Simulation summary

LiAuF4 (P2_1/c, #14) / DFT (r2SCAN) / computed band gap: 2.6 eV
KCrPO4 (C2/c) / DFT-PBEsol / computed band gap: 1.6 eV
LaCuNb2O7 (P4/mmm, #123) / hybrid DFT (HSE06) / computed band gap: 1.4 eV
TlAu2SeBr (P2_1/m, #11) / r2SCAN+rVV10 / computed band gap: 1.3 eV
Cu3VTe4 (Fmm2) / hybrid DFT (HSE06) / computed band gap: 0.8 eV
Eu2Ni3Si5 (Ibam) / DFT-PBE / computed band gap: 0.0 eV
Tl2Hf(BO3)2 (R-3m, #166) / DD-r2SCANH with spin-orbit coupling / computed band gap: 5.5 eV
CaHI (P4/nmm) / DD-RSH-CAM with spin-orbit coupling / computed band gap: 4.8 eV
wolframite-type MnReO4 / hybrid DFT (HSE06) / computed band gap: 0.7 eV
Bi2Si2O7 (P-1) / hybrid DFT (HSE06) / computed band gap: 4.8 eV
Ba2SrI6 (P-62m, #189) / hybrid DFT (HSE06) / computed band gap: 3.7 eV
KBaVO4 (P-3m1, #164) / hybrid DFT (HSE06) / computed band gap: 5.5 eV
KBaVS4 (P2_1/m, #11) / DFT-PBE / computed band gap: 1.6 eV
La2NiCoO6 (P2_1/c, #14) / r2SCAN+U / computed band gap: 0.5 eV
GdCmO3 (P3m1, #156) / hybrid DFT (HSE06) / computed band gap: 5.0 eV
DyRhP (P-6m2, #187) / DFT (r2SCAN) (remark: 4f levels left out) / computed band gap: 0.0 eV